Within r²SCAN shifted to the HSE06 gap, KPd2F5 (Pnma, No. 62) is found to have a long-wavelength index of refraction of 1.75, a high-frequency dielectric constant of 3.06, a refractive index n (λ = 589 nm) of 1.81, a birefringence in the long-wavelength limit of 0.108, a birefringence at 589 nm of 0.127 and an Abbe number of 12.
BiOsSe (P21/c, No. 14) was studied in r²SCAN shifted to the HSE06 gap, where its long-wavelength index of refraction equals 4.29, its high-frequency dielectric constant equals 18.4, its refractive index n (λ = 589 nm) equals 4.95, its birefringence in the long-wavelength limit equals 0.388, its birefringence at 589 nm equals 0.917 and its energy at which direct absorption first reaches 1 per micrometre equals 1.44 eV.
Fr2LiGaF6 (P-3m1, No. 164) was studied in r²SCAN shifted to the HSE06 gap, where its long-wavelength index of refraction equals 1.52, its high-frequency dielectric constant equals 2.30, its refractive index n (λ = 589 nm) equals 1.52, its birefringence in the long-wavelength limit equals 0.002, its birefringence at 589 nm equals 0.002 and its Abbe number equals 90.
Within r²SCAN+rVV10 shifted to the HSE06 gap, C14H12S6 (C2/c, No. 15) is found to have a long-wavelength index of refraction of 1.98, a high-frequency dielectric constant of 3.91, a refractive index n (λ = 589 nm) of 2.07, a birefringence in the long-wavelength limit of 0.629, a birefringence at 589 nm of 0.779 and an Abbe number of 11.
Within r²SCAN+U shifted to the HSE06 gap, Na2UNbO6 (P4mm, No. 99) is found to have a long-wavelength index of refraction of 2.00, a high-frequency dielectric constant of 4.00, a refractive index n (λ = 589 nm) of 2.05, a birefringence in the long-wavelength limit of 0.004, a birefringence at 589 nm of 0.008 and an Abbe number of 26.
Within r²SCAN shifted to the HSE06 gap, YBO3 (P-1) is found to have a long-wavelength index of refraction of 1.79, a high-frequency dielectric constant of 3.20, a refractive index n (λ = 589 nm) of 1.81, a birefringence in the long-wavelength limit of 0.098, a birefringence at 589 nm of 0.102 and an Abbe number of 61.
Within r²SCAN+rVV10 shifted to the HSE06 gap, LiYI4 (P2/m, No. 10) is found to have a long-wavelength index of refraction of 2.06, a high-frequency dielectric constant of 4.26, a refractive index n (λ = 589 nm) of 2.15, a birefringence in the long-wavelength limit of 0.069, a birefringence at 589 nm of 0.088 and an Abbe number of 17.
Within r²SCAN shifted to the HSE06 gap, CsGaH3 (P-1, No. 2) is found to have a long-wavelength index of refraction of 1.81, a high-frequency dielectric constant of 3.27, a refractive index n (λ = 589 nm) of 1.86, a birefringence in the long-wavelength limit of 0.096, a birefringence at 589 nm of 0.118 and an Abbe number of 20.